DFT results

* Ga3NPAs(010) surface (Cm), 5.5 Å film: r2SCAN+D3(BJ) (remark: doubtful: it includes the strain energy of another functional's geometry) surface energy 1.04 J/m2